First-principles data

Br2 Cd3 Cl6 Zn1 in P3m1, trigonal; PBE+D3(BJ); ΔH_f -1.15 eV/atom
Cd1 Mg1 O6 Zn4 in P1, triclinic, V_Zn⁰ center (site 2 of 4), 24-atom host supercell, chemical potentials taken from the elemental phases; GGA-PBE; energy of formation 5.45 eV
HfTiO₄ (hafnium titanate) in C2/m, monoclinic, (001) slab, t_film = 21.6 Å; r²SCAN; conduction band minimum below the vacuum level 3.44 eV
As1 Cd1 Pd5 in P4/mmm, tetragonal, Pd_Cd⁰ center, 28-atom host supercell, chemical potentials taken from the elemental phases; GGA-PBE; energy of formation 1.22 eV
Sr2TiSnO6 in I4/m, (100) surface, 8.4 Å film; GGA-PBEsol; conduction band minimum below the vacuum level 3.79 eV
AgCuO in P4322; HSEsol; theoretical E_g 1.61 eV
In2AlNP2 in P3m1, neutral P-on-N antisite, 24-atom cell, from the pure elements; r²SCAN+D3(BJ) (remark: doubtful: it includes the strain energy of another functional's geometry); energy of formation -0.87 eV
Al1 As8 Ga5 In2 in Cm, monoclinic; SCAN; electron effective mass m* 0.03 m_e